{"formula": "the reaction HCHO* → HCO* + H* on Ru(10-15)", "xc": "harmonic transition-state theory on optB88-vdW//rev-vdW-DF2", "remark": "the same calculation in rev-vdW-DF2 missed its lab check on barriers", "log10 k_f(200 °C) in s⁻¹": 11.3, "log10 k_f(300 °C) in s⁻¹": 11.6, "log10 k_f(400 °C) in s⁻¹": 11.9, "log10(k_rev/s⁻¹) at 300 °C, per site at unit coverages": 7.4, "common logarithm of the reaction probability per molecule striking the surface from the gas at 300 °C": 0.0}
{"formula": "the reaction SiBr2Cl2* → SiBr2Cl* + Cl* on Mo/Si-terminated tetragonal MoSi2(110)", "xc": "harmonic transition-state theory on optB88-vdW//rev-vdW-DF2", "remark": "the same calculation in rev-vdW-DF2 missed its lab check on barriers; the barrier may be too low, as DFT didn't follow the whole path", "log10 k_f(200 °C) in s⁻¹": 8.8, "log10 k_f(300 °C) in s⁻¹": 9.4, "log10 k_f(400 °C) in s⁻¹": 9.9, "log10(k_rev/s⁻¹) at 300 °C, per site at unit coverages": 4.2, "common logarithm of the reaction probability per molecule striking the surface from the gas at 300 °C": 0.0}
{"formula": "breakdown of Mo(CO)(NO) already adsorbed on molybdenum (321) into Mo(CO)* and NO*", "xc": "harmonic transition-state theory on r2SCAN+rVV10//rev-vdW-DF2", "remark": "the same calculation in rev-vdW-DF2 missed its lab check on barriers", "log10 k_f(200 °C) in s⁻¹": 6.5, "log10 k_f(300 °C) in s⁻¹": 7.7, "log10 k_f(400 °C) in s⁻¹": 8.5, "log10(k_rev/s⁻¹) at 300 °C, per site at unit coverages": 10.5}
{"formula": "C2H5* → C2H4* + H* on the Ni/Si-terminated NiSi(010) surface (lattice parameters b < a < c)", "xc": "harmonic transition-state theory on optB88-vdW//rev-vdW-DF2", "remark": "the same calculation in rev-vdW-DF2 missed its lab check on barriers", "log10 k_f(200 °C) in s⁻¹": -1.1, "log10 k_f(300 °C) in s⁻¹": 1.3, "log10 k_f(400 °C) in s⁻¹": 2.9, "log10(k_rev/s⁻¹) at 300 °C, per site at unit coverages": -1.9}
{"formula": "BN* + * → B* + N* on Rh(211), with * a surface site", "xc": "harmonic transition-state theory on rev-vdW-DF2", "remark": "this method missed its lab check on barriers", "log10 k_f(200 °C) in s⁻¹": 0.1, "log10 k_f(300 °C) in s⁻¹": 2.3, "log10 k_f(400 °C) in s⁻¹": 3.9, "log10(k_rev/s⁻¹) at 300 °C, per site at unit coverages": 2.6}
{"formula": "reaction Al(acac)(CH3)2* → Al(CH3)2* + acac* on Al-terminated θ-CuAl2(001)", "case": "acac: acetylacetonate", "xc": "harmonic transition-state theory on optB88-vdW//rev-vdW-DF2", "remark": "the same calculation in rev-vdW-DF2 missed its lab check on barriers", "log10 k_f(200 °C) in s⁻¹": 2.8, "log10 k_f(300 °C) in s⁻¹": 4.5, "log10 k_f(400 °C) in s⁻¹": 5.8, "common logarithm of the reaction probability per molecule striking the surface from the gas at 300 °C": 0.0}
{"formula": "reaction Ni(CH3N(CH2)CH2CH2N(CH3)CH3)* → Ni* + CH3N(CH2)CH2CH2N(CH3)CH3* on Al/Ni-terminated NiAl(110)", "xc": "harmonic transition-state theory on rev-vdW-DF2", "remark": "this method missed its lab check on barriers; the saddle has no imaginary mode on a rigid slab; DFT didn't follow the whole path", "log10 k_f(200 °C) in s⁻¹": 4.0, "log10 k_f(300 °C) in s⁻¹": 5.5, "log10 k_f(400 °C) in s⁻¹": 6.6, "log10(k_rev/s⁻¹) at 300 °C, per site at unit coverages": 10.2}
{"formula": "reaction Ir(C2H4)(acac)* → Ir(acac)* + C2H4* on Ir(111)", "case": "acac: acetylacetonate", "xc": "harmonic transition-state theory on r2SCAN+rVV10//rev-vdW-DF2", "remark": "the same calculation in rev-vdW-DF2 missed its lab check on barriers; the barrier may be too low, as DFT didn't follow the whole path", "log10 k_f(200 °C) in s⁻¹": 3.5, "log10 k_f(300 °C) in s⁻¹": 5.1, "log10 k_f(400 °C) in s⁻¹": 6.2, "log10(k_rev/s⁻¹) at 300 °C, per site at unit coverages": 7.1}
{"formula": "the reaction Ru(EtCp)* → Ru* + (EtCp)* on Al-terminated RuAl(100)", "xc": "harmonic transition-state theory on rev-vdW-DF2", "remark": "this method missed its lab check on barriers; no saddle, and the path may rise further", "log10 k_f(200 °C) in s⁻¹": -4.4, "log10 k_f(300 °C) in s⁻¹": -1.3, "log10 k_f(400 °C) in s⁻¹": 0.9, "log10(k_rev/s⁻¹) at 300 °C, per site at unit coverages": 11.3}
{"formula": "CH3NH2* → CH2NH2* + H* on Cu(111)", "xc": "harmonic transition-state theory on RPBE//rev-vdW-DF2", "log10 k_f(200 °C) in s⁻¹": -1.2, "log10 k_f(300 °C) in s⁻¹": 1.3, "log10 k_f(400 °C) in s⁻¹": 3.1, "log10(k_rev/s⁻¹) at 300 °C, per site at unit coverages": 10.5, "common logarithm of the reaction probability per molecule striking the surface from the gas at 300 °C": -13.9}
{"formula": "reaction cyclo[CCCHCHCH]* → CCHCHCHC* on Si-terminated C49-TiSi2(021) (axes a < c < b)", "xc": "harmonic transition-state theory on RPBE//rev-vdW-DF2", "remark": "a much lower path may exist", "log10 k_f(200 °C) in s⁻¹": 1.0, "log10 k_f(300 °C) in s⁻¹": 3.3, "log10 k_f(400 °C) in s⁻¹": 4.9, "common logarithm of the rate constant of the back reaction in s⁻¹ at 300 °C": 4.1}
{"formula": "WHO2Cl* + H* -> WO2Cl* + H2* on W (110)", "xc": "harmonic transition-state theory on optB88-vdW//rev-vdW-DF2", "remark": "the same calculation in rev-vdW-DF2 missed its lab check on barriers; probably too high; only an estimate, as no saddle converged", "log10 of the forward reaction rate per site in s⁻¹ at unit coverages and 200 °C": -1.8, "log10 of the forward reaction rate per site in s⁻¹ at unit coverages and 300 °C": 1.3, "log10 of the forward reaction rate per site in s⁻¹ at unit coverages and 400 °C": 3.4, "log10(k_rev/s⁻¹) at 300 °C, per site at unit coverages": 5.0}